Simulation summary

[DFT (r2SCAN)] Fe2CoNi2 [R-3m]: net magnetization = 1.76 μB/atom
[PET-MAD-S 1.6 (machine-learned potential)] B1 S3 Te4 Y8 [R-3m, rhombohedral], substitutional Se impurity at the S site, substitution level 1/6: substitution energy = 0.54 eV
[MACE-MPA-0 (machine-learned potential)] Rb4CaBr6 (rubidium calcium bromide) [R-3c, rhombohedral], neutral vacant Rb site (6-fold site), 44 atoms per supercell, pure elements as reference: formation energy = 2.65 eV
[hybrid DFT (HSE06)] Nb3Te4 [P63/m], Mo substituting for Nb, 1 in 12: DOS near E_F (about ±0.4 eV) = 0.248 states/eV per atom
[DFT (PBEsol)] YPt2Al intermetallic [R-3m, rhombohedral], (11-20) surface plane, film 4.3 angstroms in thickness (remark: doubtful): DOS near E_F (about ±0.2 eV) = 0.337 states/eV per atom
[SOGGA] CsO3 [P21/c]: DOS near E_F (about ±0.4 eV) = 0.658 states/eV per atom
[DFT (PBEsol)] VMnAl2 intermetallic [P4/mmm, tetragonal], substitutional Ni impurity at the Mn site, substitution level 1/8: substitution energy = -0.60 eV
[SOGGA] ordered Tl8Al0.5Ga0.5 [C2/m, monoclinic] (remark: doubtful: it includes the strain energy of another functional's geometry): enthalpy of formation = 0.06 eV atom⁻¹
[r2SCAN+D3(BJ)+SOC] TaW3N4 (tantalum tungsten nitride) [Pmm2, orthorhombic], substitutional Sb impurity at the W site (site 2 of 3), substitution level 1/12 (remark: doubtful: it includes the strain energy of another functional's geometry): substitution energy = 3.40 eV
[DFT (r2SCAN)] Nb15ReRh16 intermetallic [I4/mmm, tetragonal]: DOS near E_F (about ±0.4 eV) = 0.755 states/eV per atom
[DFT (LDA)] Ti5Zn2Al intermetallic [I4/mmm, tetragonal], substitutional Nb impurity at the Ti site (next to 4 Al and 8 Ti), substitution level 1/20: DOS near E_F (about ±0.4 eV) = 1.040 states/eV per atom
[hybrid DFT (HSE06)] Mg2CdSe3 [Cc], (010) surface, 6.3 Å film: IP = 6.52 eV
[DFT (r2SCAN)] Ti3WGe4Si4 [P2], Hf substituting for Ti (next to 6 Ge, 4 Si, 2 Ti and 2 W), 1 in 6: substitution energy = 0.17 eV
[PET-OMat-S (machine-learned potential)] HfAuAg [I4mm], neutral Hf vacancy, 27-atom cell, from the pure elements: formation energy = 1.13 eV
[MN15-L] As1 Ga6 P5 [P2, monoclinic]: calculated largest energy gap near the Fermi level = 1.698 eV, calculated electronic gap between occupied and empty levels = 1.698 eV
[DFT (PBEsol)] NaBa3N [P63/mmc], neutral N vacancy, 30-atom cell: DOS near E_F (about ±0.4 eV) = 0.952 states/eV per atom
[DFT (r2SCAN)] GeS2 (germanium disulfide) [I-42d, tetragonal], substitutional In impurity at the Ge site, substitution level 1/16: substitution energy = 0.81 eV
[MACE-MPA-0 (machine-learned potential)] Ga3AlAs2Sb2 [P1], Si substituting for Ga (site 2 of 3), 1 in 12: substitution energy = 0.73 eV
[hybrid DFT (HSE06)] ordered In0.75Ga0.25Sb0.25As0.75 [Pm, monoclinic]: directionally averaged hole effective mass (harmonic mean) = 0.428 m_0
[r2SCAN+SOC] HfPdAs (hafnium palladium arsenide) [P-62m, hexagonal], (10-10) surface plane, film 23.0 angstroms in thickness (remark: doubtful: it includes the strain energy of another functional's geometry): surface energy γ = 1.56 J m-2
[SevenNet-l3i5 (machine-learned potential)] ordered Hf0.5ZrTi0.5SO3 [C2, monoclinic]: frequency of the highest optical mode at Γ in the computed cell = 747.5 1/cm
[optB88-vdW] B1 zinc oxide, substitutional Na impurity at the Zn site, substitution level 1/27 (remark: doubtful: it includes the strain energy of another functional's geometry): substitution energy = 0.29 eV
[HISS+SOC] Br1 Ca5 Cl9 H5 [P1, triclinic], middle pair (remark: doubtful: it includes the strain energy of another functional's geometry): energy of the pair relative to the two isolated defects = -0.001 eV
[r2SCAN+rVV10] inverse Heusler Fe2CoSi: DOS near E_F (about ±0.4 eV) = 0.515 states/eV per atom, spin polarization around the Fermi energy = -4.20 %, largest atomic spin magnetic moment = 2.807 μ_B
[hybrid DFT (HSE06)] Ba2LuInSe5 (barium lutetium indium selenide) [P21, monoclinic]: calculated largest energy gap near the Fermi level = 2.147 eV, calculated electronic gap between occupied and empty levels = 2.147 eV
[hybrid DFT (HSE06)] BaCdBiF (barium cadmium bismuth fluoride) [P4/nmm, tetragonal], (100) surface plane, film 4.6 angstroms in thickness: mean distance to the closest neighbouring atom = 2.706 Å, slab thickness d between the centres of the outermost atoms = 3.656 Å, minimum interatomic distance = 2.525 Å
[hybrid DFT (HSE06)] As4 Ba3 Ir3 Ni1 Ru2 Sb2 [P1, triclinic] (remark: doubtful: it includes the strain energy of another functional's geometry): energy relative to the composition-weighted average of Ba3NiRu2Ir3As6 and Ba3NiRu2Ir3Sb6 in their F222 forms = 13.05 meV/atom
[hybrid DFT (HSE06)] Fe3Pt2Ni intermetallic [P4/mmm, tetragonal], (101) surface plane, film 10.3 angstroms in thickness (remark: doubtful: it includes the strain energy of another functional's geometry): surface energy γ = 1.88 J m-2
[hybrid DFT (HSE06)] VWPd4 intermetallic [P4/mmm, tetragonal] (remark: doubtful: it includes the strain energy of another functional's geometry): enthalpy of formation = -0.17 eV atom⁻¹
[PBEsol+DMFT] L12 Ni3Fe [Pm-3m, cubic], (311) surface plane, film 4.2 angstroms in thickness: largest persistent d-electron local moment in the paramagnet = 2.744 μ_B, maximum instantaneous local moment of a d shell = 2.885 μ_B
[DFT (LDA)] BaSe2O5 (barium diselenite) [C2/c, monoclinic] (remark: doubtful: it includes the strain energy of another functional's geometry): enthalpy of formation = -1.74 eV atom⁻¹
[r2SCAN+SOC] Sr4TaTi3O12 (strontium tantalum titanium oxide) [Im-3m, cubic]: DOS near E_F (about ±0.4 eV) = 0.172 states/eV per atom